SnZnLi2Te4(213) in I-42m was studied in r²SCAN, where its surface energy σ equals 0.38 J m-2.
Within r²SCAN+rVV10, InLa2Te(001) in P4/mmm is found to have a surface energy σ of 0.75 J m-2.
The (110) surface of BaGe2P2 in P42mc was studied in r²SCAN+rVV10 (remark: may be polar), where its surface energy σ equals 0.90 J m-2.
Within r²SCAN, Ti5ON4(011) in Immm is found to have a surface energy σ of 1.59 J m-2.
AlMg14CuO16(100) in Pmmm was studied in r²SCAN (remark: may be polar), where its surface energy σ equals 1.03 J m-2.
Within r²SCAN, MoV6(4-3-11) in R-3 is found to have a surface energy σ of 2.95 J m-2.
The (314) surface of NiAl2 in I4/mmm (no spin) was studied in r²SCAN, where its surface energy σ equals 1.80 J m-2.
Within r²SCAN, SnBeAsP(100) in Cc (remark: may be polar) is found to have a surface energy σ of 0.93 J m-2.
HgFe2Sc6(100) in Immm was studied in r²SCAN, where its surface energy σ equals 1.23 J m-2.
cubic double perovskite AlSr2SbO6(210) was studied in r²SCAN+rVV10, where its surface energy σ equals 1.71 J m-2.
V2SiC(10-12) in P6_3/mmc was studied in r²SCAN, where its surface energy σ equals 2.45 J m-2.
Within r²SCAN, ZnPt4La2Si3(112) in P-4m2 is found to have a surface energy σ of 1.16 J m-2.
Within r²SCAN, CoCaN(001) in P4_2/mmc (remark: may be polar) is found to have a surface energy σ of 1.70 J m-2.
Within r²SCAN, the (10-12) surface of ZnHfN2 in P3m1 is found to have a surface energy σ of 1.52 J m-2.
IrNiSbO6(101) in P4_2nm was studied in r²SCAN+U, where its surface energy σ equals 1.59 J m-2.
The (110) surface of ZrO2 in Pca21 was studied in r²SCAN, where its surface energy σ equals 1.63 J m-2. Experiment gives ZrO2 (monoclinic, P21/c) a mean surface energy of 2.9 J/m² (surface enthalpy, hydrated surface, averaged over facets, calorimetry on nanoparticles).
The (114) surface of Pr3Pd4Ge4 in Immm was studied in r²SCAN, where its surface energy σ equals 1.07 J m-2.
The (11-20) surface of Ba2Mn2Bi2O in P63/mmc was studied in r²SCAN, where its surface energy σ equals 0.67 J m-2.
Nb3InO9(001) in Pc was studied in r²SCAN+rVV10 (remark: may be polar), where its surface energy σ equals 1.27 J m-2.
The (102) surface of Ba5Bi3O11 in Amm2 was studied in r²SCAN+rVV10, where its surface energy σ equals 0.46 J m-2.
GdFeO3-type bismuth manganite(210) was studied in r²SCAN+rVV10 (remark: perhaps lowered by a distortion), where its surface energy σ equals 1.12 J m-2.
Within r²SCAN, TiSc2N3(110) in I4/mmm is found to have a surface energy σ of 1.32 J m-2.
Zr3Y4O12(1-20) in P-1 was studied in r²SCAN+rVV10, where its surface energy σ equals 1.27 J m-2.
Gd3Ga5O12 garnet(100) was studied in r²SCAN, where its surface energy σ equals 1.52 J m-2.
Ag2BaGeS4(211) in I-42m was studied in r²SCAN, where its surface energy σ equals 0.48 J m-2.
Ca4S3(110) in I-43d was studied in r²SCAN+rVV10, where its surface energy σ equals 0.24 J m-2.
RuTm2(310) in I4/mcm was studied in r²SCAN, where its surface energy σ equals 1.20 J m-2.
ordered CdTe0.8S0.2(11-26) in R3m was studied in r²SCAN+rVV10, where its surface energy σ equals 0.50 J m-2.
Within r²SCAN, the (101) surface of Sc2Hf2N3 in C2/m is found to have a surface energy σ of 1.66 J m-2.
Within r²SCAN+rVV10, the (101) surface of HfWSi in Pnma is found to have a surface energy σ of 2.84 J m-2.
HfCuCsSe3(010) in Cmcm was studied in r²SCAN, where its surface energy σ equals 0.26 J m-2.
Within r²SCAN, the (210) surface of B2 ScMg in Pm-3m is found to have a surface energy σ of 1.17 J m-2.